First-principles data

Q: What does r²SCAN molecular dynamics give for one impact of a neutral 25 eV H atom on non-crystalline Al₂O₃ with F, in reconstructed form (normal incidence, aim point 0.1 Å from the highest-lying Al, line–atom distances 0.84 Å (F, 1.3 Å above top) and 0.10 Å (Al, at top), 0 K slab) (remark: one trajectory, not a mean; a learned potential made the glass)?
A: The H projectile depth at deepest penetration (from the topmost host atom, positive downward) is -0.67 Å, the closest approach d_min of the incident particle to any Al atom is 0.74 Å, the closest approach d_min of the incident particle to any F atom is 0.89 Å, the closest approach d_min of the incident particle to any O atom is 1.73 Å, the energy of the most energetic Al recoil in the target is 2.54 eV and the energy of the most energetic O recoil in the target is 0.37 eV.

Q: What does r²SCAN molecular dynamics give for one impact of a neutral 5 eV H atom on GaN(0001), with three Cl for every four top Ga atoms (incident along the normal, aimed at a point 0.1 Å from the highest Ga atom, on a line that passes 1.78 Å from Cl 1.8 Å above the top and 1.85 Å from Cl 1.8 Å above the top, slab at 0 K) (remark: one trajectory, not a mean)?
A: The H projectile depth at deepest penetration (from the topmost host atom, positive downward) is -1.04 Å, the closest approach d_min of the incident particle to any Cl atom is 1.80 Å, the closest approach d_min of the incident particle to any Ga atom is 1.05 Å, the closest approach d_min of the incident particle to any N atom is 2.46 Å, the energy of the most energetic N recoil in the target is 0.01 eV and the energy of the most energetic Ga recoil in the target is 0.30 eV.